HSE06 ΔSCF on r2SCAN geometries predicts that sodium incorporated on the cadmium sublattice in zinc-blende CdTe (charge -1, atom: Te with 3 Cd at 2.79 Å and 1 Na at 2.95 Å, 2.9 Å from the defect) (remark: such values missed their lab check, which had only other elements) has a Te 3d XPS chemical shift relative to the defect-free host of -0.65 eV.